First-principles data

| Crystal | Symmetry | Method | Remark | Alloy formation enthalpy from the I41/a parent compounds BiVO4 and SbVO4 [meV per atom] |
|---|---|---|---|---|
| BiSbV2O8 | I-4 | HSE06 hybrid DFT | doubtful: the cell and its end members may not have kept one structure | 2.149 |